Computed values

crystal; space group; system; theory; remark; result
(0 0 1)-oriented Pd₈Pt₂Rh surface; C2/m; d_slab = 5.9 Å; r²SCAN; -; "avg. NN distance rNN 2.640 Å; film thickness (nucleus to nucleus) 5.041 Å; smallest interatomic separation 2.598 Å"
(1 0 0)-oriented RuZr₅ surface; C2/m; d_slab = 10.2 Å; r²SCAN; -; "avg. NN distance rNN 2.834 Å; film thickness (nucleus to nucleus) 8.376 Å; smallest interatomic separation 2.690 Å"
AuCa₄Pt; -; thin film exposing the (101) face, t_film ≈ 12 Å, surface ∥ parent {111}_cubic, outermost Ca → Sr; GGA-PBEsol; -; "avg. NN distance rNN 3.007 Å; thickness d from the bottommost to the topmost atom 10.82 Å; distance from a substituted site to the nearest host atom in the film 3.075 Å"
PuBi; Fm-3m; (110) surface, 13.4 Å film; GGA-PBEsol; not the ground state; "avg. NN distance rNN 3.135 Å; film thickness (nucleus to nucleus) 11.45 Å; smallest interatomic separation 3.092 Å"
Zr3Ir2RhGa3; P-62m; (10-10) surface, 18.6 Å film; r²SCAN; -; "avg. NN distance rNN 2.638 Å; film thickness (nucleus to nucleus) 16.92 Å; smallest interatomic separation 2.552 Å"
(1 1 0)-oriented MgPd₂Y surface; P4/mmm; d_slab = 4.8 Å; r²SCAN; -; "avg. NN distance rNN 2.677 Å; film thickness (nucleus to nucleus) 2.634 Å; smallest interatomic separation 2.626 Å"
(0 1 0)-oriented AuIn₄PdSr₂ surface; Amm2; d_slab = 11.4 Å; r²SCAN; -; "avg. NN distance rNN 2.897 Å; film thickness (nucleus to nucleus) 9.335 Å; smallest interatomic separation 2.736 Å"
(101̄1)-oriented MnNiSe₃ surface; R3̄; d_slab = 10.1 Å; GGA-PBEsol; -; "avg. NN distance rNN 2.315 Å; film thickness (nucleus to nucleus) 9.046 Å; smallest interatomic separation 2.278 Å"
(1 1 0)-oriented Al₃CoPd₂ surface; P4/mmm; d_slab = 4.1 Å; GGA-PBEsol; -; "avg. NN distance rNN 2.517 Å; film thickness (nucleus to nucleus) 2.087 Å; smallest interatomic separation 2.437 Å"
(1 0 0)-oriented Ag₂In₂Sn surface; P4/mbm; d_slab = 4.1 Å; GGA-PBEsol; -; "avg. NN distance rNN 2.968 Å; film thickness (nucleus to nucleus) 2.390 Å; smallest interatomic separation 2.897 Å"
MgCu3Zn2; P63/mmc; (10-10) surface, 3.6 Å film; r²SCAN; -; "avg. NN distance rNN 2.456 Å; film thickness (nucleus to nucleus) 2.311 Å; smallest interatomic separation 2.371 Å"
(101̄0)-oriented Ga₅IrZr₃ surface; P6̄2m; d_slab = 23.0 Å; r²SCAN; -; "avg. NN distance rNN 2.620 Å; film thickness (nucleus to nucleus) 21.73 Å; smallest interatomic separation 2.531 Å"
(0 1 0)-oriented AlAs₃Ga₂ surface; Cc; d_slab = 10.4 Å; HSE; -; "avg. NN distance rNN 2.421 Å; film thickness (nucleus to nucleus) 8.629 Å; smallest interatomic separation 2.357 Å"
(1 1 0)-oriented InPdTiZr surface; P4mm; d_slab = 8.5 Å; r²SCAN; -; "avg. NN distance rNN 2.756 Å; film thickness (nucleus to nucleus) 6.857 Å; smallest interatomic separation 2.547 Å"
(1 0 0)-oriented BaO₃Sn₂ surface; Imma; d_slab = 9.2 Å; r²SCAN; -; "avg. NN distance rNN 2.148 Å; film thickness (nucleus to nucleus) 8.880 Å; smallest interatomic separation 1.996 Å"
(0 1 0)-oriented BiIn surface; Pmmn; d_slab = 11.3 Å; GGA-PBEsol; -; "avg. NN distance rNN 3.147 Å; film thickness (nucleus to nucleus) 8.843 Å; smallest interatomic separation 3.144 Å"
(1 1 0)-oriented AlCoCuTa surface; F4̄3m; d_slab = 4.2 Å; r²SCAN; -; "avg. NN distance rNN 2.401 Å; film thickness (nucleus to nucleus) 2.212 Å; smallest interatomic separation 2.335 Å"
Ag3InGa3; P63/mmc; (0001) surface, 4.7 Å film; r²SCAN; -; "avg. NN distance rNN 2.745 Å; film thickness (nucleus to nucleus) 2.531 Å; smallest interatomic separation 2.671 Å"
Sb2STe2; R-3m; sheet, 1 layer; HSE06+D3; -; "avg. NN distance rNN 2.920 Å; thickness d from the bottommost to the topmost atom 6.799 Å; unit-cell edge length a 4.122 Å"
Sn2Ge3Se4Te; Cm; (010) surface, 6.1 Å film; HSE; -; "avg. NN distance rNN 2.557 Å; film thickness (nucleus to nucleus) 4.242 Å; smallest interatomic separation 2.301 Å"
(1 0 0)-oriented PtSe₄Y₅ surface; I4/mmm; d_slab = 6.0 Å; r²SCAN; -; "avg. NN distance rNN 2.809 Å; film thickness (nucleus to nucleus) 4.190 Å; smallest interatomic separation 2.685 Å"
VMo4; C2/m; (100) surface, 12.6 Å film; r²SCAN; -; "avg. NN distance rNN 2.566 Å; film thickness (nucleus to nucleus) 11.01 Å; smallest interatomic separation 2.434 Å"
(0001)-oriented AlCo₂Fe₂ surface; R3̄m; d_slab = 12.3 Å; r²SCAN; -; "avg. NN distance rNN 2.399 Å; film thickness (nucleus to nucleus) 11.28 Å; smallest interatomic separation 2.339 Å"
Al₄BaPt₄; -; thin film exposing the (101) face, ~8 Å thick, indexed on the ordered crystal's axes, outermost Al replaced by In; GGA-PBEsol; -; "avg. NN distance rNN 2.542 Å; thickness d from the bottommost to the topmost atom 7.861 Å; distance from a substituted site to the nearest host atom in the film 2.671 Å"